With mBEEF, we obtain for the monoclinic ZrInAgTe3(010) surface (P21/m, no. 11) (6.1 Å slab) a work function of 5.0 eV.
Calculations on the tetragonal NiSrSiN(100) surface (P4/nmm, no. 129) (7.5 Å slab) with LDA yield a work function of 3.2 eV.
With r²SCAN+rVV10, we obtain for the hexagonal Al5Si(10-10) surface (P-62m, no. 189) (12.7 Å slab) a work function of 4.3 eV.
With PBEsol, we obtain for the tetragonal Ga4Ti2Sc(101) surface (I4/mmm, no. 139) (8.3 Å slab) a work function of 4.5 eV.
Calculations on the rhombohedral CrV4(10-11) surface (R-3m, no. 166) (10.3 Å slab) with PBEsol yield a work function of 3.8 eV.
With PBEsol, we obtain for the (101) surface of Ru4FeIr4 (I4/mmm) (3.4 Å film) a work function of 5.0 eV.
Calculations on the (001) surface of ZrPdIn2 (Cmcm) (3.5 Å film) with HISS yield a work function of 4.0 eV.
With HSE06, we obtain for the cubic Au12Ge(001) surface (Im-3, no. 204) (11.5 Å slab) a work function of 4.9 eV.
With r2SCAN, we obtain for the monoclinic Ni8PtV2(100) surface (C2/m, no. 12) (12.4 Å slab) a work function of 4.7 eV.
Calculations on a sheet of HfZrSe2Te2 (Pm) (4 layers) with rVV10 (remark: doubtful) yield a work function of 5.1 eV.
Calculations on a (001) film of TiTa2Ge6 (about 14 Å thick ({0001} on the underlying hexagonal axes)) with PBEsol yield a work function of 4.3 eV.
With BEEF-vdW, we obtain for Pb replacing Ag in a sheet of HfAg2Cl6 (substituted fraction x = 1/8) a work function of 4.2 eV.
Calculations on the (100) surface of WMo (P4/nmm) (11.1 Å film) with LDA yield a work function of 5.1 eV.
With PBEsol, we obtain for the tetragonal Cu4Ni(110) surface (I4/m, no. 87) (11.9 Å slab) a work function of 4.5 eV.
Calculations on the tetragonal InAg2Y3(110) surface (P4/mmm, no. 123) (5.1 Å slab) with HSE06 yield a work function of 3.4 eV.
Calculations on the (110) surface of CeCu2In (Fm-3m) (7.0 Å film) with r2SCAN yield a work function of 3.2 eV.